Crystal	Case	Functional	Remark	C_Q (e²qQ/h) of ⁷¹Ga [MHz]
amorphous In-Ga oxide (In:Ga = 1:5)	Ga atom (bonded to 4 O at 1.80 to 1.87 Å), defect-free, quenched sample 5	HSE06 on r²SCAN geometries	such values missed their lab check; a learned potential made the glass	-13.1